{"formula": "step BH3* + F* → BH2* + HF* on Mo(321) with a preadsorbed F coverage of 10.8 nm⁻²", "case": "simulation cell of 1.11 nm² in the surface plane", "xc": "optB88-vdW//rev-vdW-DF2", "remark": "the same calculation in rev-vdW-DF2 missed its lab check on clean surfaces' barriers; it binds differently on the clean surface", "E_TS(covered) − E_TS(clean), both relative to the gas phase [eV]": 1.94}
{"formula": "β-Ga2O3(010) with no adsorbed species", "case": "band of the antisymmetric Mo-O stretch of O bonded to Ga and Mo (mixed with the Ga-O stretch of O bonded to Ga and Mo; one mode per cell) at the reacting site after the step MoO2Cl2 → MoO2Cl* + Cl*, lateral cell size 1.4 nm²", "xc": "r2SCAN+rVV10", "remark": "not checked against measurements; other bonds also changed, which the equation doesn't show; the product may have lower forms", "IR intensity per cell with the field normal to the surface [km/mol]": 27}
{"formula": "interstitial Rh atom in a-SiO2 with an OH:Si ratio of 1:6", "case": "mean of per-cell minimum-energy sites", "xc": "PBEsol on r2SCAN geometries", "remark": "not checked against measurements; the glass is a bond-switching model; inside a band", "E(3+/2+) - E_VBM [eV]": -0.76}
{"formula": "zinc blende AlN with Li on 8.33% of the cation sites and Ta on 8.33% of the cation sites", "case": "stress-free, one quasi-random Al40Li4Ta4N48 cell", "xc": "r2SCAN", "remark": "not checked against measurements", "lattice constant a [Å]": 4.424}
{"formula": "non-crystalline HfO2 on top of a single WS2 monolayer", "case": "O atom (bonded to 1 O at 1.44 Å and 1 Hf at 2.02 Å with an angle of 107°; 0.0 Å from the defect's centre; 2.5 Å into the amorphous HfO2 from the interface) at an O dangling bond (backed by one Hf) (charge +1; 2.5 Å into the amorphous HfO2 from the interface) in a stack", "xc": "HSE06 ΔSCF on HSE06+D3(BJ) geometries", "remark": "atoms' shifts narrowly missed their lab check; one small model of the interface; atoms move off their sites", "O 1s binding energy shift relative to the average inside the defect-free amorphous HfO2 [eV]": 1.87}
{"formula": "amorphous InGaZnO4 quenched at 3 K/ps", "case": "In atom (with a share of the trapped electrons; neighbours O at 2.22, 2.22, 2.25, 2.50 and 2.58 Å; nearest metal In at 2.86 Å; 1.9 Å from the defect) at an O vacancy (charge 0; the missing O was bonded to 2 In and 2 Zn; nearest metals In at 1.9 Å, In at 1.9 Å, Zn at 2.2 Å, Zn at 2.3 Å and Ga at 3.4 Å)", "xc": "r2SCAN ΔSCF", "remark": "not checked against measurements; a learned potential made the glass", "In 3d chemical shift in binding energy, referenced to the average of all In sites in the defect-free film [eV]": 0.28}
{"formula": "alpha-GaN", "case": "(Sn_Ga–Mn_Ga) defect complex, charge 0, spin 5/2, about C1 symmetry, nucleus: Ga with 4 N at 1.90 to 1.98 Å, 3.23 Å from the atom with the most spin, the lower in isotropic coupling's size of 2 such", "xc": "HSE06", "remark": "the isotropic part lacks core polarization", "principal value of A(⁶⁹Ga) closest to zero [MHz]": 7.87, "⁶⁹Ga A-tensor eigenvalue of intermediate magnitude [MHz]": 8.55, "principal value of A(⁶⁹Ga) with the greatest magnitude [MHz]": 10.2}
{"formula": "gas-phase protolysis Sb(N(CH3)2)3 + N2H4 → Sb(N(CH3)2)2(NH2NH) + HN(CH3)2", "xc": "transition-state theory with Eckart tunneling on r2SCAN-D4//ωB97X-D3(BJ)", "remark": "the same calculation in ωB97M-V missed its lab check on rates; part of the path wasn't followed, so the barrier may be higher", "log10 k_HPL at 100 °C (k in cm³/molecule/s)": -21.6, "log10 k_HPL at 200 °C (k in cm³/molecule/s)": -20.2, "log10 k_HPL at 300 °C (k in cm³/molecule/s)": -19.2, "log10 k_HPL at 400 °C (k in cm³/molecule/s)": -18.5}
{"formula": "TiCl on the Al-terminated (110) surface of Al3Ti precovered with 10.7 C/nm²", "case": "simulation cell of 1.4 nm² in the surface plane", "xc": "r2SCAN+rVV10//rev-vdW-DF2", "remark": "the same calculation in rev-vdW-DF2 missed its lab check on clean surfaces; the surface itself rearranges; an adsorbed state may be short-lived; the layer has a lower arrangement that the search missed; may include a further rebuilding of the surface", "reaction energy of formation from solid titanium, gaseous HCl and gaseous H2 [eV]": -3.94}
{"formula": "V_O defect in the interface region of a-ZrO2 on a-SiO2", "case": "d = 0.3 Å from interface 2 into a-SiO2, first shell 1 Si / 2 Zr", "xc": "r2SCAN", "remark": "one site in one model; includes a wider rearrangement of the stack; the same calculation in HSE06 missed its lab check", "effective correlation energy U_eff at charge state +1 [eV]": -2.10}
{"formula": "SrZrO3 perovskite with 2 N on O sites and 1 oxygen vacancy per 8 f.u.", "case": "relaxed to zero stress, lowest-energy configuration sampled, SG P1", "xc": "PBEsol", "remark": "not checked against measurements", "lowest Γ-point optical phonon frequency (39-atom cell, no LO-TO splitting) [1/cm]": 38, "highest optical phonon frequency at q = 0 (39-atom cell, no non-analytical correction) [1/cm]": 924}
{"formula": "inward hopping of S at the Ru (10-11) facet", "case": "S at 1.5 atoms/nm², initial state the most stable surface site, final state the most stable site 2.15–4.3 Å beneath the surface", "xc": "r2SCAN+rVV10 + harmonic transition-state theory on rescaled rev-vdW-DF2 geometries and vibrations", "remark": "not checked against measurements; the saddle leads to a state with a displaced host atom", "log10 k (k in s⁻¹) at 200 °C": -54.4, "log10 k (k in s⁻¹) at 300 °C": -42.7, "log10 k (k in s⁻¹) at 400 °C": -34.5}
{"formula": "amorphous InZnO_x (In/Zn = 1/5)", "case": "O atom (bonded to 2 In and 2 Zn at 1.98 to 2.40 Å), quenched sample no. 6, free of defects", "xc": "r2SCAN with semicore states", "remark": "such values missed their lab check; a learned potential made the glass", "¹⁷O quadrupole coupling C_Q (eQV_zz/h) [MHz]": 2.81}
{"formula": "B-Nb2O5", "sg": "C2/c", "case": "B_Nb center", "xc": "HSE06", "remark": "a further charge may be stable", "maximum stable charge state [e]": 3, "lowest stable defect charge state [e]": -2}
{"formula": "ZrSi2", "sg": "Cmcm", "case": "Na diffusion by exchange with a vacancy, on Si's site, paired with a Si vacancy, axes c < a < b", "xc": "r2SCAN", "QTAIM (Bader) net atomic charge of Na at the saddle point [e]": 0.73, "transition-state sodium magnetic moment [μB]": 0, "relaxation volume ΔV_rel at the transition state [Å3]": 6.7, "closest Na-Si contact in the saddle-point configuration [Å]": 2.71, "closest Na-Zr contact in the saddle-point configuration [Å]": 2.87}
{"formula": "Ta5N6", "sg": "P63/mcm", "case": "Pd_Ta center, energetically preferred site among the inequivalent ones", "xc": "optB86b-vdW on r2SCAN geometries", "remark": "not checked against measurements", "solution energy of Pd relative to bulk Pd and bulk Ta [eV]": 3.56}